First-principles data

NaCl-type CdS(110), d<sub>slab</sub> = 17.2 Å; r2SCAN meta-GGA; E<sub>vac</sub> − E<sub>VBM</sub> 5.14 eV [experiment: CdS (phase not stated): ionisation energy = 6.7 eV (single crystal, (110) face, 1x1 surface)]
Sn3Si3N8 [P-6], neutral N vacancy (next to 3 Sn), 28-atom cell, from the pure elements; BLYP (remark: doubtful: it includes the strain energy of another functional's geometry); formation energy E<sub>f</sub> 0.65 eV
Mg<sub>2</sub>AlN<sub>2</sub>I [I-4m2], V<sub>I</sub><sup>×</sup>, supercell of 30 atoms; mBJ; total magnetization of the cell 1 μ_B; maximum spin magnetic moment on a single atom 0.014 μ_B
GaAl<sub>2</sub>Sb<sub>3</sub> [P3m1], Hg<sub>Al</sub> (site 1 of 4), doped with 25% mercury; r2SCAN meta-GGA; lattice parameter along the a axis 4.341 Å; c-axis length 21.98 Å; average distance from the impurity site to the 4 nearest atoms 2.801 Å; per-atom volume change ΔV/V<sub>0</sub> 1.938 %
GeSi2 [P3m1], (11-20) surface, 3.9 Å film, hydrogen-capped; DFT (PBEsol); calculated electronic band gap 2.05 eV
HfSnO<sub>4</sub> [Pmn2<sub>1</sub>]; MACE-MPA-0+D3(BJ) (machine-learned potential); formation energy per atom -2.84 eV/atom
Cu<sub>3</sub>NF<sub>3</sub> [Pm-3m], O<sub>N</sub>, 1 of 4 replaced; DFT (PBEsol) (remark: doubtful: the average over energy may be far from the value at the Fermi level itself, and can even change the other way); average DOS within approximately ±0.4 eV of the Fermi level 0.588 states/eV per atom
NiCuAl3 [P3m1], (11-20) surface, 6.1 Å film; DFT (PBEsol); mean nearest-neighbour (NN) spacing 2.415 Å; geometric slab thickness excluding atomic radii 4.206 Å; shortest interatomic distance 2.351 Å
NiAs-type PtBi [P63/mmc]; DFT (PBEsol); average DOS within approximately ±0.4 eV of the Fermi level 0.469 states/eV per atom
Ga3BP4 [P-43m]; DFT (PBE); hole conductivity effective mass (directional harmonic mean) 0.301 m_e; Hill shear modulus 62.65 GPa; Hill Young's modulus E<sub>H</sub> 152.9 GPa; highest Γ-point phonon frequency of the simulation cell 563.8 1/cm; formation energy referenced to the F-43m phases of GaP and BP 140.1 meV/atom; Voigt-Reuss-Hill Poisson ratio ν<sub>VRH</sub> 0.221
HgSe [P3<sub>2</sub>21]; DFT (PBEsol) (remark: doubtful: it includes the strain energy of another functional's geometry); formation energy per atom -0.15 eV/atom [experiment: HgSe (F-43m): formation enthalpy = -59.5 kJ/mol, or -0.308 eV/atom (298 K)]
InGa3Al2N6 [Cm], neutral Al vacancy (site 2 of 2), 36-atom cell; PBEsol+D3; total magnetization of the cell 2.989 μ_B; maximum spin magnetic moment on a single atom 0.240 μ_B
sellaite (MgF<sub>2</sub>); HSE06@PBE; calculated smallest direct gap 9.457 eV [experiment: band gap = 12.0 eV]
Ta2WMoN4 [P-6m2]; DFT (PBEsol); average DOS within approximately ±0.4 eV of the Fermi level 0.317 states/eV per atom
Ru3Al2Si [P-3m1]; DFT (PBEsol); formation energy per atom -0.72 eV/atom
alpha-Si<sub>3</sub>N<sub>4</sub> [P31c], Ga<sub>Si</sub> (site 2 of 2), 1 of 12 replaced; r²SCANh (remark: doubtful); total magnetization of the cell 0.000 μ_B; maximum spin magnetic moment on a single atom 0.208 μ_B
Zr3N4 [I41/amd], neutral Zr vacancy (6-fold site), 28-atom cell; DFT-LDA; calculated maximum bandgap in the neighbourhood of the Fermi energy 0.636 eV; calculated gap between the highest occupied and lowest unoccupied levels 0.000 eV [experiment: undoped Zr3N4 (phase not stated): band gap = 2.2 eV (approximate value)]
Sc2S2Se [I-4m2], (100) surface, 11.3 Å film; DFT-LDA; surface energy γ 0.60 J/m²
SnO [Pmn2<sub>1</sub>], two-dimensional structure, 4-layer; PBE+D3(BJ); mean nearest-neighbour (NN) spacing 2.142 Å; distance between the outermost atomic planes 19.73 Å; avg. interlayer spacing 5.689 Å
InGa<sub>2</sub>SbAs<sub>2</sub>(11-20) [P3m1], d<sub>slab</sub> = 4.3 Å; DFT (PBE); EA 3.76 eV
Mn(110) [Fm-3m], d<sub>slab</sub> = 16.1 Å; WC (remark: doubtful); average DOS within approximately ±0.2 eV of the Fermi level 1.491 states/eV per atom
GaAlAs<sub>2</sub> [Cm], Al<sub>Ga</sub><sup>×</sup> (site 2 of 4), 32-atom supercell, referenced to the pure elements; PBE+D3(BJ) (remark: doubtful: it includes the strain energy of another functional's geometry); formation energy E<sub>f</sub> -0.23 eV
MgCd<sub>2</sub>Zn<sub>3</sub>O<sub>6</sub> [P3m1], Al<sub>Cd</sub> (site 2 of 2), 1 of 6 replaced; DFT-LDA; lattice parameter along the a axis 3.292 Å; c-axis length 15.97 Å; average distance from the impurity site to the 4 nearest atoms 1.772 Å; per-atom volume change ΔV/V<sub>0</sub> -2.063 %
HfZrTi4N6 [P-1], neutral O interstitial, 24-atom cell; r2SCAN meta-GGA; average DOS within approximately ±0.4 eV of the Fermi level 0.350 states/eV per atom
TiMoFe2 [P4/mmm]; WC; average DOS within approximately ±0.2 eV of the Fermi level 0.866 states/eV per atom; average Fermi velocity 2.953 10⁵ m/s; spin polarisation in the vicinity of the Fermi level 44.47 %; maximum spin magnetic moment on a single atom 1.188 μ_B
HfSn<sub>3</sub>Se<sub>8</sub> [R-3m], N<sub>Se</sub> (next to 3 Sn), 1 of 16 replaced; DFT (PBE) (remark: doubtful); average DOS within approximately ±0.4 eV of the Fermi level 0.304 states/eV per atom
Hf<sub>2</sub>Sn<sub>2</sub>Te<sub>3</sub>SSe<sub>4</sub>, two-dimensional structure; DFT (PBE); formation energy per atom -0.68 eV/atom
c-Si(001), H-passivated thin film, t = 8.2 Å; HSE06@PBE; calculated smallest direct gap 2.164 eV [experiment: bulk Si (Fd-3m): smallest direct gap = 3.4 eV (298 K, at Γ)]
ScNbSiGe [Pmc21]; DFT (PBEsol); calculated electronic band gap 0.00 eV
SnSiO<sub>4</sub> [C222<sub>1</sub>]; DFT (PBEsol); electron effective mass m* 0.54 m_e
MnBi2Se2Te2 [R3m], sheet, 2 layers; vdW-DF; magnetic moment 0.71 μ_B/atom
Sc<sub>3</sub>In<sub>2</sub>N<sub>5</sub> [Immm]; DFT (PBE) (remark: doubtful); relative permittivity ε<sub>r</sub> (electronic contribution, averaged over directions) 9.611; n<sub>∞</sub> (orientational average) 3.100